Task: estimate the ωB97M-V/C-PCM//B3LYP-D4 with no outer waters and a literature proton hydration energy result for the aqueous half-reaction [Cu(NO2)(H2O)5]⁺ + e⁻ ⇌ [Cu(NO2)(H2O)3] + 2 H2O (ligand, in any protonation state: nitrite) (remark: the same calculation in ωB97M-V/SMD missed its lab check).
Answer: standard potential E° vs. SHE 0.68 V